DFT results

When a Hf-site vacancy in monoclinic hafnium oxide (total magnetization (μB): 1 for q = -1, 0 for q = -2, metastable minimum for q = -2) is calculated with HISS (remark: one charge is never the lowest (negative U)), the configuration-coordinate difference ΔQ between the q = -1 and q = -2 equilibrium geometries is 5.73 amu^½ Å and the largest atomic displacement between the -1 and -2 charge states is 0.88 Å.